Computed values

| Formula | Space group | Functional | Remark | Mixing energy relative to Ti and Al in the P63/mmc structure [meV/atom] |
|---|---|---|---|---|
| AlTi | No. 38 | MACE-MPA-0 (machine-learned potential) | doubtful: the cell and its end members may not have kept one structure | -291.4 |